First-principles data

| Crystal | System | Theory | Remark | IE of occupied level 6, numbered from the top with degenerate levels merged [eV] | IE of occupied level 7, numbered from the top with degenerate levels merged [eV] |
|---|---|---|---|---|---|
| gaseous GeMe2 | name: dimethylgermanium | G0W0@ωB97X-D3(BJ)//ωB97X-D3(BJ) | not checked against measurements; a structure keeps a stray imaginary mode | 21.8 | 22.6 |